DFT-HSE06 predicts that B on N's site in h-BN [P63/mmc] (at the measured lattice, charge -1, spin 1/2, about C3v symmetry, nucleus: B with 2 N at 1.46 Å and 1 B at 1.57 Å, 1.57 Å from the atom with the most spin, mean of 3 alike) has a ¹¹B nuclear quadrupole coupling eQV_zz/h of 4.42 MHz, an EFG asymmetry parameter η of 0.63, a Voronoi spin population of the atom of 0.097 electrons, an atomic s spin population ρ_s (PAW sphere) of -0.001 electrons and a p-projected spin magnetization within the atom's PAW sphere of 0.035 electrons.